Computed values

pyrite LiO$_2$(001) slab, t$_{film}$ = 9.6 Å / r²SCAN+rVV10 (remark: doubtful: it includes the strain energy of another functional's geometry) / surface energy σ: -0.10 J/m^2
AuNa$_3$O$_2$(100) slab in No. 136, t$_{film}$ = 14.5 Å / GGA-PBEsol / surface energy σ: 0.53 J/m^2
AgPdZr(100) slab in No. 107, t$_{film}$ = 8.7 Å / MACE-MPA-0 (machine-learned potential) / surface energy σ: 1.65 J/m^2
LiMgPdSn-type CoFeSnTi(110) slab, t$_{film}$ = 4.2 Å / r²SCAN (remark: doubtful) / surface energy σ: 1.61 J/m^2
Al$_5$LaY$_4$(110) slab in No. 123, t$_{film}$ = 10.2 Å / r²SCAN+SOC (remark: doubtful: it includes the strain energy of another functional's geometry) / surface energy σ: 1.07 J/m^2
MoTa$_3$W(001) slab in No. 12, t$_{film}$ = 11.1 Å / r²SCAN+SOC (remark: doubtful: it includes the strain energy of another functional's geometry) / surface energy σ: 3.58 J/m^2
zircon LuO$_4$V(100) slab, t$_{film}$ = 3.5 Å / MACE-MPA-0 (machine-learned potential) / surface energy σ: 0.84 J/m^2
HgS$_2$Te$_3$Zn$_4$(11-20) slab in No. 160, t$_{film}$ = 6.2 Å / DFT-LDA (remark: doubtful: it includes the strain energy of another functional's geometry) / surface energy σ: 0.42 J/m^2
W5Mo in C2/m, (100) surface, 18.9 Å film / r²SCAN / surface energy σ: 4.35 J/m^2
CaIrP(001) slab in No. 198, t$_{film}$ = 9.2 Å / PET-MAD-S 1.6 (machine-learned potential) / surface energy σ: 1.42 J/m^2
NiWP2 in P63/mmc, (10-10) surface, 8.6 Å film / DFT-LDA (remark: doubtful: it includes the strain energy of another functional's geometry) / surface energy σ: 2.25 J/m^2
AgCa$_5$(110) slab in No. 123, t$_{film}$ = 10.6 Å / r²SCAN+SOC (remark: doubtful: it includes the strain energy of another functional's geometry) / surface energy σ: 0.54 J/m^2
CGe$_3$(11-20) slab in No. 166, t$_{film}$ = 3.6 Å / MACE-MPA-0 (machine-learned potential) / surface energy σ: 0.36 J/m^2
Cd$_2$SSe$_4$Zn$_3$(100) slab in No. 5, t$_{film}$ = 4.6 Å / r²SCAN / surface energy σ: 0.64 J/m^2
Ag$_2$Al(100) slab in No. 15, t$_{film}$ = 7.1 Å / HSE (remark: doubtful: it includes the strain energy of another functional's geometry) / surface energy σ: 1.00 J/m^2
CeP$_2$Ru$_2$(100) slab in No. 139, t$_{film}$ = 4.0 Å / r²SCAN+SOC (remark: doubtful: it includes the strain energy of another functional's geometry) / surface energy σ: 1.55 J/m^2
Ga$_2$HfNb$_2$(100) slab in No. 127, t$_{film}$ = 14.0 Å / PET-OMAD-S (machine-learned potential) / surface energy σ: 2.42 J/m^2
GaNOZn(010) slab in No. 26, t$_{film}$ = 16.7 Å / r²SCAN / surface energy σ: 1.53 J/m^2
Cs2Rb2OAt2 in I4/mmm, (100) surface, 8.5 Å film / DFT-LDA (remark: doubtful: it includes the strain energy of another functional's geometry) / surface energy σ: 0.23 J/m^2
AlIrLiNb(110) slab in No. 216, t$_{film}$ = 6.5 Å / r²SCAN / surface energy σ: 2.32 J/m^2
O$_6$SrW$_2$(010) slab in No. 12, t$_{film}$ = 13.2 Å / HSE / surface energy σ: 0.89 J/m^2
AuAg3 in Cmcm, (110) surface, 9.9 Å film / r²SCAN / surface energy σ: 1.17 J/m^2
Ga$_5$IrZr$_3$(10-10) slab in No. 189, t$_{film}$ = 5.7 Å / HSE (remark: doubtful: it includes the strain energy of another functional's geometry) / surface energy σ: 1.70 J/m^2
Pd5Te in C2/m, (010) surface, 4.0 Å film / HSE (remark: doubtful: it includes the strain energy of another functional's geometry) / surface energy σ: 1.30 J/m^2